Simulation summary

NpCu2K2Se4 [C2/m, monoclinic] by r2SCAN+rVV10 => theoretical lowest direct bandgap 0.61 eV
PtRb2O2 [I4/mmm, tetragonal] by HSE06 => theoretical lowest direct bandgap 2.87 eV